| formula | space group | case | method | IP [eV] |
|---|---|---|---|---|
| zhangpeishanite (BaClF) | - | (001) surface plane, Cl termination above Ba, from the bulk band edges | hybrid DFT (HSE06) | 8.35 |
| BiMg2O2(PO4) | Cmcm | (110) surface, ending in MgO over 2 O, from the bulk band edges | hybrid DFT (HSE06) | 7.39 |
| SrZn2F6 | P-31m | (10-10) surface plane, 2 F termination above Zn, from the bulk band edges | hybrid DFT (HSE06) | 9.36 |
| Cu3Fe4V6O24 | P1 | (01-1) surface plane, O termination above half a layer of Cu2O2 and VO, from the bulk band edges | r²SCAN+U | 6.87 |
| SnB4O7 | Pmn21 | (110) surface plane, O termination above Sn, from the bulk band edges | hybrid DFT (HSE06) | 6.90 |
| Sr3MgTa2O9 | P-3m1 | (01-12) surface plane, half a layer of O termination above SrTaO, from the bulk band edges | hybrid DFT (HSE06) | 6.62 |
| SnGeO3 | P21/c | (110) surface, ending in Sn over 2 O, from the bulk band edges | hybrid DFT (HSE06) | 5.32 |
| CuScAs2O7 | C2 | (001) surface plane, half a layer of O termination above As, from the bulk band edges | DFT (r2SCAN) | 6.46 |